Simulation summary

crystal & case & theory & remark & C_Q(¹⁷O) [MHz] & electric-field-gradient (EFG) asymmetry η \\
\hline
a-InGaZnO4 obtained at a quenching rate of 3 K ps⁻¹ & O atom (bonded to 1 Ga and 3 Zn; 3.93 Å from the defect) at interstitial H (charge +1; as a hydroxyl; nearest metals Ga at 2.3 Å, Ga at 2.6 Å, In at 2.8 Å, In at 3.1 Å and In at 3.1 Å) & DFT (r2SCAN) & such values missed their lab check; a learned potential made the glass & -3.29 & 0.27 \\